RPBE ΔSCF on r2SCAN+rVV10 geometries predicts that a surface Ru atom (bonded to 9 Ru, and to Ti of the adsorbate; level with the adsorbate-free surface's top heavy atom) beside the adsorbed product of the step Ti(NMe2)4 → Ti(NMe2)3* + NMe2* on bare Ru(0001) (coverage 0.99 per nm²) (remark: its lab check passed, but had no case like this; the product may have lower forms) has an E<sub>B</sub>(Ru 3d5/2) (E<sub>F</sub> = 0, calibrated to one experimental line) of 279.58 eV and a Ru 3d5/2 chemical shift referenced to the substrate's own Ru 3d5/2 line of -0.42 eV.